Simulation summary

When Ru-site Sb in amorphous Ru$_{46}$W$_{28}$N$_{26}$ (mean over sites) is calculated with RPBE on r2SCAN geometries (remark: not checked against measurements; a learned potential made the glass; some hops end in hardly any well; only 1 site gave a value; sites were chosen for an easy hop of the host's atom), the jump barrier into an adjacent ruthenium vacancy is 0.17 eV and the activation energy of the vacancy hop relative to that of Ru itself (difference in barriers minus vacancy binding) is -1.51 eV.